Calculated properties

With DFT-PBEsol, we obtain for AgCsTe₂Zn [I4̄m2, tetragonal] a formation energy of -0.54 eV/atom.

Calculations on Cu₂Na₂S₄Zr [C2/m, monoclinic] with rev-vdW-DF2 (remark: doubtful: it includes the strain energy of another functional's geometry) yield a formation energy of -1.16 eV/atom.

With DFT (LDA), we obtain for Ir₂O₈PdPt [Immm, orthorhombic] (remark: doubtful: it includes the strain energy of another functional's geometry) a formation energy of -1.00 eV/atom.

Calculations on Co4SbAs3S4 [P1] with DFT-r2SCAN yield a formation energy of -0.45 eV/atom.